At the r²SCAN+rVV10 level, the reaction O-H* + MoO2Cl2 → O-MoO2Cl* + HCl on Si0.5Ge0.5(100) surface with each dimer's Si bearing OH and its Ge bearing H, on alternate sides of the dimer row (1.22 nm² of surface per supercell) (remark: one random arrangement of the alloy) shows a dTS(H–Cl) of the bond formed in the reaction of 1.51 Å, a dTS(Mo–O) of the bond formed in the reaction of 1.96 Å, a dTS(O–H) of the bond cleaved in the reaction of 1.25 Å, a dTS(Mo–Cl) of the bond cleaved in the reaction of 2.97 Å, a minimum possible magnitude of the transition state's imaginary frequency of 552 cm^-1 and a ΔZPE‡ relative to the separated reactants of -0.11 eV.